{"formula": "LaNiGa", "sg": "#14", "xc": "DFT-r2SCAN", "number of 4s electrons per gallium atom in filled states": 1.2, "occupied Ga 4s band center relative to the Fermi level [eV]": -6.53, "number of 4p electrons per gallium atom in filled states": 2.3, "occupied Ga 4p band center relative to the Fermi level [eV]": -2.14}
{"formula": "beta-La2WO6", "sg": "P212121", "xc": "DFT-r2SCAN", "number of 5d electrons per lanthanum atom in filled states": 1.1, "band center ε_5d − E_VBM of occupied La states [eV]": -2.44, "number of 4f electrons per lanthanum atom in filled states": 0.2, "band center ε_4f − E_VBM of occupied La states [eV]": -1.38, "number of 5d electrons per tungsten atom in filled states": 3.0, "band center ε_5d − E_VBM of occupied W states [eV]": -4.06}
{"formula": "PdAu3Zn4", "sg": "Pmma", "xc": "DFT-r2SCAN", "number of 4d electrons per palladium atom in filled states": 9.6, "occupied Pd 4d band center relative to the Fermi level [eV]": -3.14, "number of 5d electrons per gold atom in filled states": 9.8, "occupied Au 5d band center relative to the Fermi level [eV]": -5.17, "number of 3d electrons per zinc atom in filled states": 10, "occupied Zn 3d band center relative to the Fermi level [eV]": -7.80}
{"formula": "Ti4ZnAlO2", "sg": "#187", "xc": "DFT-r2SCAN", "number of 2p electrons per oxygen atom in filled states": 5.0, "occupied O 2p band center relative to the Fermi level [eV]": -7.51}
{"formula": "Rb2LiNbSe4", "sg": "#70", "xc": "r²SCAN+rVV10", "number of 4p electrons per rubidium atom in filled states": 6.0, "band center ε_4p − E_VBM of occupied Rb states [eV]": -10.65, "number of 4d electrons per niobium atom in filled states": 4.0, "number of 4p electrons per selenium atom in filled states": 4.7, "band center ε_4p − E_VBM of occupied Se states [eV]": -1.71}
{"formula": "Pb3HgBr6", "sg": "#11", "xc": "r²SCAN+rVV10", "number of 6s electrons per lead atom in filled states": 2.0, "band center ε_6s − E_VBM of occupied Pb states [eV]": -6.86, "number of 6p electrons per lead atom in filled states": 1.4, "number of 5d electrons per mercury atom in filled states": 10, "band center ε_5d − E_VBM of occupied Hg states [eV]": -4.85, "number of 4p electrons per bromine atom in filled states": 5.4}
{"formula": "CaPt4Al6", "sg": "#187", "xc": "DFT-r2SCAN", "number of 5d electrons per platinum atom in filled states": 9.1, "occupied Pt 5d band center relative to the Fermi level [eV]": -4.12, "number of 3p electrons per aluminum atom in filled states": 2.2, "occupied Al 3p band center relative to the Fermi level [eV]": -4.00}
{"formula": "Ag2AuZn2", "sg": "#71", "xc": "DFT-r2SCAN", "number of 4d electrons per silver atom in filled states": 9.9, "occupied Ag 4d band center relative to the Fermi level [eV]": -5.10, "number of 5d electrons per gold atom in filled states": 9.8, "occupied Au 5d band center relative to the Fermi level [eV]": -4.80, "number of 3d electrons per zinc atom in filled states": 10, "occupied Zn 3d band center relative to the Fermi level [eV]": -7.85}